Formula	Space group	Theory	Remark	Formation energy referenced to the P6̄2m phases of CaAgAs and CaAgP [meV/atom]
hexagonal Ag3 As2 Ca3 P1	#189	DFT (LDA)	doubtful: it includes the strain energy of another functional's geometry	4.757